Computed values

At the DFT-r2SCAN level, MnCrO₃(OH) (space group Pm) shows a G-modulus of 130 GPa and an E of 318 GPa.

At the r²SCAN+rVV10 level, YNiIn₂ (space group Cmcm) shows a formation enthalpy of -0.55 eV atom⁻¹.